Simulation summary

With SCAN, we obtain for Ag2AuIn (Fm-3m) (at a pressure of 12 GPa) a density of states within about 0.2 eV of the Fermi level of 0.242 states/eV per atom and a mean Fermi velocity of 14.42 10⁵ m/s.
With PBEsol, we obtain for InNaO2 (R-3m) (-1% strain applied along the [11-20] axis) an energy relative to the unstrained cell of 0.820 meV/atom and a uniaxial stress, positive in tension of -1.951 GPa.
Calculations on Cu3Fe3SSe5 (P3m1) (biaxially strained by +3% in the (0001) plane) with rev-vdW-DF2 yield a strain normal to the (0001) plane of -2.472 %.
Calculations on NbWO5 (Pmmm) with PBE (remark: doubtful: it includes the strain energy of another functional's geometry) yield an energy of formation of -2.35 eV/atom.
With LDA, we obtain for Ag3Cu2NiSn2 (Pmm2) (biaxially strained by -1% in the (010) plane) a density of states within about 0.2 eV of the Fermi level of 0.342 states/eV per atom and a mean in-plane stress, positive in tension of -1.675 GPa.
Calculations on HfO6Sr2Ti (Pmm2) (ε_biax = +3% in the (010) plane, all other strains zero) with PBE (remark: doubtful) yield a mean electron mass of 1.22 m_e.
With PBEsol, we obtain for MgCdZn2O4 (P3m1) (+1.5% biaxial strain in the (0001) plane, other dimensions held) a mean distance to the nearest neighbour of 2.007 Å, a shortest distance from Cd to its first shell of neighbours of 2.156 Å and a longest distance from Cd to its first shell of neighbours of 2.239 Å.
Calculations on Co2Fe5NiPd2 (Amm2) (+1% strain applied along the [100] axis) with EAM (force field) (remark: doubtful: it relaxed to a cell whose proportions differ from the given one's by over 8%) yield an energy relative to the unstrained cell of 0.229 meV/atom and a uniaxial stress, positive in tension of 0.596 GPa.